DFT results

[LAK on r2SCAN geometries] amorphous mixed oxide of indium, gallium and zinc in the atomic proportions 3:1:1, O atom (bonded to 4 In; 3.14 Å from the defect) at an O vacancy (charge 0; the missing O was bonded to 1 In and 2 Ga; nearest metals In at 1.5 Å, Ga at 1.6 Å, Ga at 2.4 Å, Zn at 2.7 Å and In at 3.4 Å) (remark: such values missed their lab check; a learned potential made the glass): oxygen-17 quadrupolar coupling C_Q = 1.31 MHz
[HSE06 on r2SCAN geometries] amorphous mixed oxide of indium, gallium and zinc in the atomic proportions 1:2:1, O atom (bonded to 2 In, 1 Ga and 1 Zn; to 1 In, 1 Ga and 1 Zn without the defect; 2.86 Å from the defect) at interstitial H (charge -1; as a hydroxyl; nearest metals Zn at 2.3 Å, Zn at 2.4 Å, Zn at 2.6 Å, Ga at 2.8 Å and Ga at 3.5 Å) (remark: such values missed their lab check; a learned potential made the glass; metals trap two of the electrons, and in HSE06 such forms are almost never as stable as charge +1; includes a lasting rearrangement of the glass): oxygen-17 quadrupolar coupling C_Q = 3.50 MHz
[LAK on r2SCAN geometries] amorphous InGaZnO4 of low density (5.24 g/cm³), O atom (bonded to 1 Ga and 2 Zn; 3.03 Å from the defect) at an O vacancy holding two H (charge 0; as two H on metals; the missing O was bonded to 1 In, 1 Ga and 1 Zn; nearest metals Ga at 1.7 Å, Zn at 2.0 Å, In at 2.6 Å, Zn at 3.0 Å and In at 3.6 Å) (remark: such values missed their lab check; a learned potential made the glass; includes a lasting rearrangement of the glass): oxygen-17 quadrupolar coupling C_Q = 3.94 MHz
[HSE06 on r2SCAN geometries] non-crystalline In-Ga oxide of metal composition In:Ga = 1:1, O atom (bonded to 1 In and 2 Ga; 3.03 Å from the defect) at an O vacancy (charge +2; the missing O was bonded to 1 In and 2 Ga; nearest metals In at 2.2 Å, Ga at 2.4 Å, Ga at 2.8 Å, In at 2.9 Å and In at 3.4 Å) (remark: such values missed their lab check; a learned potential made the glass; includes a lasting rearrangement of the glass): oxygen-17 quadrupolar coupling C_Q = 4.50 MHz
[LAK on r2SCAN geometries] non-crystalline In-Zn oxide of metal composition In:Zn = 2:1, O atom (bonded to 3 In and 1 Zn; 3.66 Å from the defect) at an O vacancy (charge 0; the missing O was bonded to 3 In; nearest metals In at 1.6 Å, In at 2.0 Å, In at 2.1 Å, Zn at 3.6 Å and Zn at 3.6 Å) (remark: such values missed their lab check; a learned potential made the glass): oxygen-17 quadrupolar coupling C_Q = 2.14 MHz
[HSE06 on r2SCAN geometries] non-crystalline In-Ga oxide of metal composition In:Ga = 1:5, O atom (bonded to 1 In and 2 Ga at 1.91 to 2.14 Å), quenched sample no. 8, free of defects (remark: such values missed their lab check; a learned potential made the glass): oxygen-17 quadrupolar coupling C_Q = 6.22 MHz
[HSE06 on r2SCAN geometries] amorphous Ga-Zn oxide (Ga:Zn = 2:1), O atom (bonded to 3 Ga at 1.82 to 1.91 Å), defect-free, quenched sample 7 (remark: such values missed their lab check; a learned potential made the glass): oxygen-17 quadrupolar coupling C_Q = 6.23 MHz
[r²SCAN] non-crystalline In-Zn oxide of metal composition In:Zn = 1:5, O atom (neighbours Zn at 1.95 Å (which has 4 O), Zn at 1.95 Å (4 O), Zn at 2.03 Å (5 O), Zn at 2.29 Å (4 O); 3.33 Å from the defect) at an O vacancy holding one H (charge +1; as H on metal; the missing O was bonded to 1 In and 3 Zn; nearest metals Zn at 2.1 Å, Zn at 2.2 Å, Zn at 2.4 Å, In at 2.4 Å and Zn at 3.1 Å) (remark: such values missed their lab check; a learned potential made the glass): oxygen-17 quadrupolar coupling C_Q = -3.52 MHz, EFG tensor asymmetry = 0.70